Computed values

formula	space group	case	functional	remark	net moment [μB/atom]
FePd4 (1 1 0) surface	I4/m	film thickness 12.9 Å	DFT-PBEsol	-	0.91
NiO6V2 (0 1 0) surface	Amm2	film thickness 5.3 Å	HSEsol	-	0.22
CoF2O6S2	P-3	freestanding sheet, 2L	DFT-r2SCAN	-	0.27
FeGaHfRu (1 1 0) surface	F-43m	film thickness 8.6 Å	DFT-PBEsol	-	0.29
FePt2 (0 0 1) surface	I4/mmm	film thickness 17.0 Å	DFT-r2SCAN	-	1.32
Co3Ni2Rh	Pm	-	DFT-HSE06	-	1.46
AlAu2Ti	P4/mmm	-	DFT-r2SCAN	-	0.28
As2CuMn2O8 (0 0 1) surface	P-1	film thickness 6.2 Å	r2SCAN+rVV10	-	0.85
NdNi2P2	I4/mmm	-	DFT-r2SCAN	-	0.62
FeMn4Ni4Pt (1 1 0) surface	P4/m	film thickness 14.1 Å	DFT-PBEsol	doubtful: the cells may differ in a second way, such as a distortion that only some of them made, so their differences needn't come from the stated change	2.09
Co2Si3 (0001) surface	P-3m1	film thickness 18.5 Å	PBEsol+SOC	-	0.06
CrPt5	P4/mmm	(101) surface, 10.6 Å film	MGGAC	-	0.53